DFT results

[LAK + Landauer transport] Ni at the Σ3(111)[1-10] coherent twin boundary in fcc Al, substituted for Al, areal solute concentration 2.89 atoms/nm² (remark: the same calculation in r2SCAN missed its lab check on pure metals' clean boundaries; the solute hardly binds there; the solute's site lies off the boundary plane; may not be converged): segregation-induced change in GB specific resistance = 0.082 fΩ m², RA product = 0.217 fΩ m², mean reflection coefficient for electrons = 22.9 %, conductance per area from the Landauer formula = 1.057 ×10¹⁵ S/m²
[PBEsol + Landauer transport] hydrogen at the Σ13 (510) symmetric tilt boundary about the [001] axis in fcc copper, interstitially segregated, 3.07 solute atoms per square nanometre (remark: the same calculation in r2SCAN missed its lab check on pure metals' clean boundaries; may not be converged): segregation-induced change in GB specific resistance = 0.072 fΩ m², RA product = 0.184 fΩ m², mean reflection coefficient for electrons = 17.2 %, conductance per area from the Landauer formula = 0.9377 ×10¹⁵ S/m²
[PBEsol + Landauer transport] Mo at the Σ3(111)[1-10] coherent twin boundary in fcc Rh, substituted for Rh, areal solute concentration 5.33 atoms/nm² (remark: the same calculation in r2SCAN missed its lab check on pure metals' clean boundaries; may not be converged): segregation-induced change in GB specific resistance = 0.229 fΩ m², RA product = 0.307 fΩ m², mean reflection coefficient for electrons = 40.4 %, conductance per area from the Landauer formula = 1.313 ×10¹⁵ S/m²
[PBEsol with spin–orbit coupling + Landauer transport] C at the Σ5 (001) twist grain boundary in fcc Ir, interstitial, 1.35 solute atoms per nm² (remark: the same calculation in r2SCAN missed its lab check on pure metals' clean boundaries; may not be converged): segregation-induced change in GB specific resistance = 0.001 fΩ m², RA product = 0.613 fΩ m², mean reflection coefficient for electrons = 54.1 %, conductance per area from the Landauer formula = 0.8825 ×10¹⁵ S/m²
[PBEsol + Landauer transport] Cu at the bcc Mo Σ5(001) twist boundary, substituted for Mo, areal solute concentration 1.01 atoms/nm² (remark: the same calculation in r2SCAN missed its lab check on pure metals' clean boundaries; may not be converged): segregation-induced change in GB specific resistance = 0 fΩ m², RA product = 1.07 fΩ m², mean reflection coefficient for electrons = 57.6 %, conductance per area from the Landauer formula = 0.5401 ×10¹⁵ S/m²
[r2SCAN + Landauer transport] (111)-twinned MnP-type NiSi with Ni replaced by P at the twin boundary, solute coverage of 2.63 nm⁻² (remark: this method missed its lab check on pure metals' clean boundaries; may not be converged): segregation-induced change in GB specific resistance = 0.090 fΩ m², RA product = 1.64 fΩ m², mean reflection coefficient for electrons = 50.1 %, conductance per area from the Landauer formula = 0.3055 ×10¹⁵ S/m²
[LAK + Landauer transport] Co occupying Si sites at the (113) twin plane in C54 TiSi2, solute density 1.4 per nm², axis labels chosen so that a < b < c (remark: the same calculation in r2SCAN missed its lab check on pure metals' clean boundaries; the solute changed the boundary's structure; may not be converged): segregation-induced change in GB specific resistance = 0.24 fΩ m², RA product = 1.90 fΩ m², mean reflection coefficient for electrons = 53.5 %, conductance per area from the Landauer formula = 0.2812 ×10¹⁵ S/m²
[LAK + Landauer transport] Ta at the Σ3 (112)[1-10] twin (coherent, symmetric tilt) in bcc W, substituted for W, areal solute concentration 1.36 atoms/nm² (remark: the same calculation in r2SCAN missed its lab check on pure metals' clean boundaries; the solute hardly binds there; the solute's site lies off the boundary plane; may not be converged): segregation-induced change in GB specific resistance = 0.060 fΩ m², RA product = 1.16 fΩ m², mean reflection coefficient for electrons = 46.0 %, conductance per area from the Landauer formula = 0.3951 ×10¹⁵ S/m²